crystal & theory & remark & result \\
\hline
P-3m1 PtSe2(0001) on Cmcm La3TaO7(110) & r2SCAN+rVV10 with HSE06 band edges & this method failed a lab check: a barrier's change between two metals on one substrate & n-type Schottky barrier height 3.49 eV; p-type Schottky barrier height 1.44 eV \\
P63/mmc C(0001) on P63/mmc PtSb(10-10) & r2SCAN+rVV10 & - & ideal work of separation (W$_{sep}$) 0.32 J m⁻²; shortest interfacial contact distance 3.48 Å; work function difference (C minus PtSb) -0.48 eV \\
P4$_2$/mnm TaO$_2$(100)/I$\bar{4}$2d ZnSnSb$_2$(110) interface & r2SCAN+rVV10 & this method failed a lab check: work of separation & ideal work of separation (W$_{sep}$) 0.75 J m⁻² \\
RhSn/diamond(111) & r2SCAN & - & interfacial energy 3.94 J m⁻² \\
Ta/GaSb(110) & r2SCAN with HSE06 band edges & this method failed a lab check: a barrier's change between two contacts on one III–V crystal; this method failed a lab check: a barrier's change between two nitrides or other such compounds on Si or Ge & n-type Schottky barrier height 0.33 eV; p-type Schottky barrier height 0.21 eV \\
P4/mbm Mo$_3$B$_2$(100)/Pbcn Rh$_2$S$_3$(100) interface & r2SCAN+rVV10 & this method failed a lab check: work of separation & ideal work of separation (W$_{sep}$) 3.48 J m⁻² \\
Ca$_{0.5}$Pb$_{0.5}$TiO$_3$/BaZr$_{0.5}$Ti$_{0.5}$O$_3$ heterostructure grown on CaHfO$_3$(001) & a dielectric-dependent hybrid + SOC & - & E$_v$(Ca$_{0.5}$Pb$_{0.5}$TiO$_3$) - E$_v$(BaZr$_{0.5}$Ti$_{0.5}$O$_3$) 1.322 eV; theoretical band gap of Ca$_{0.5}$Pb$_{0.5}$TiO$_3$ 2.351 eV; theoretical band gap of BaZr$_{0.5}$Ti$_{0.5}$O$_3$ 4.118 eV \\
Ir(001) on WO3(−101) (monoclinic tungsten trioxide structure) & r2SCAN+rVV10 with HSE06 band edges & - & n-type Schottky barrier height 0.06 eV \\
AgMg(110)/ZrO$_2$(110) (polar orthorhombic hafnia type) & r2SCAN+rVV10 with HSE06 band edges & - & n-type Schottky barrier height 1.21 eV \\
Ir(111)/fluorite-type PbF$_2$(110) & r2SCAN+rVV10 with HSE06 band edges & - & n-type Schottky barrier height 2.86 eV \\
Ag(111)/scheelite-type CaMoO$_4$(001) & r2SCAN+rVV10 & - & interlayer distance at the interface 2.45 Å \\
amorphous SiO2/largely crystalline HfO2 with an oxide layer of 75% Tm and 25% In & r2SCAN with HSE06's opening & a learned potential made the glass; 4f levels left out & theoretical slab energy gap (E$_c$ − E$_v$) 4.568 eV \\
Im$\bar{3}$m Mo(110)/P6$_3$/mmc Re(10$\bar{1}$0) interface & r2SCAN+rVV10 & - & ideal work of separation (W$_{sep}$) 5.66 J m⁻²; shortest interfacial contact distance 2.45 Å; work function difference (Mo minus Re) -0.09 eV \\
R-3m Bi2Se3(0001) on I-4 InPS4(100) & r2SCAN+rVV10 & - & ideal work of separation (W$_{sep}$) 0.16 J m⁻²; shortest interfacial contact distance 3.38 Å; potential step due to the interface dipole -0.05 eV \\
ML antimonene contacted by Ti(10$\bar{1}$1) & r2SCAN+rVV10 & the sheet didn't stay whole & energy per unit area to separate the interface into unrelaxed slabs 3.714 J m⁻²; equilibrium interlayer distance d$_{eq}$ 1.967 Å; WF of the contact 4.137 eV; E$_{vac}$(with sheet) − E$_{vac}$(without sheet) 0.092 eV \\
ML ZrSe$_2$ contacted by As(0001) & r2SCAN+rVV10 & - & energy per unit area to separate the interface into unrelaxed slabs 0.391 J m⁻²; equilibrium interlayer distance d$_{eq}$ 2.742 Å; WF of the contact 4.543 eV; E$_{vac}$(with sheet) − E$_{vac}$(without sheet) 0.591 eV \\